Simulation summary

zinc substituted for nickel at the (110) twin boundary in MnP-structured NiSi, 0.68 nm² per solute atom; PBEsol (remark: not checked against measurements); ΔE<sub>seg</sub> for the lowest-energy segregation site, bulk NiSi substitutional reference (negative = attractive) -0.50 eV